## CSi₃ (space group P-6m2), +2.25% biaxial strain in the (0001) plane, other dimensions held
DFT (PBEsol) results
average DOS within approximately ±0.2 eV of the Fermi level: 0.178 states/eV per atom
energy relative to the unstrained structure: 8.279 meV atom⁻¹
mean biaxial stress (tension positive): 4.052 GPa

## FrCsAgGaF₆ (space group F-43m)
DFT (r2SCAN) results
volume: 17.3 Å³/atom

## Ti₅Fe (space group P4/mmm)
MACE-MPA-0 (machine-learned potential) results
remark: without LO-TO splitting
highest Γ-point phonon frequency: 291 cm⁻¹

## Co3NiSi4 (space group R3)
GFN1-xTB (tight binding) results
volume: 11.7 Å³/atom

## CsYLuF7 (space group Amm2)
r²SCAN+D3(BJ) results
volume: 17.1 Å³/atom

## Cd₃Zn₃S₂Te₄ (space group Cm), +1.5% biaxial strain in the (001) plane, other dimensions held
DFT (PBEsol) results
remark: without LO-TO splitting
highest Γ-point phonon frequency: 267 cm⁻¹

## ordered AlP₀.₇₅As₀.₂₅ (space group R3m)
DFT (r2SCAN) results
volume: 21.1 Å³/atom

## ordered Ba₀.₈Ca₀.₂Te (space group I4/mmm)
hybrid DFT (HSE06) results
computed band gap E_g: 2.24 eV

## ordered In₀.₅Al₀.₅N (space group P3m1), -0.5% biaxial strain in the (11-20) plane
hybrid DFT (HSE06) results
computed band gap E_g: 2.12 eV
expt.: In0.5Al0.5N (alloy, wurtzite, P63mc): optical gap 2.56 eV (film, sputtered on sapphire, degenerate n-type 10^20-10^21 cm-3, Burstein-Moss shifted)

## SnHfSiGeO₇ (space group P1)
MACE-MPA-0 (machine-learned potential) results
remark: doubtful: the cell and its end members may not have kept one structure
energy of mixing ΔE_mix (reference states: SnHfGe₂O₇ and SnHfSi₂O₇, both in space group C2): 1.423 meV atom⁻¹

## YCo₂SiAs (space group I4mm), on the lattice of YCo2SiP
r²SCAN+rVV10 results
net magnetization: 0.26 μ_B/atom

## TaRhNi (space group P6₃/mmc)
DFT (r2SCAN) results
volume: 13.9 Å³/atom

## zinc titanium nitride (space group I-42d)
DFT (PBEsol) results
ΔE_f: -0.96 eV atom⁻¹

## Mg₃TaN₃ (space group Cmcm)
hybrid DFT (HSE06) results
remark: doubtful: the gap is so narrow that the bands may be crossed or inverted
computed direct gap E_g,dir: 0.128 eV

## SrMg₂Hf₂O₇ (space group I4/mmm)
DFT (r2SCAN) results
remark: doubtful: two programs disagree under PBEsol
computed direct gap E_g,dir: 4.756 eV

## NbInGa (space group Cmcm)
hybrid DFT (HSE06) results
average DOS within approximately ±0.2 eV of the Fermi level: 0.276 states/eV per atom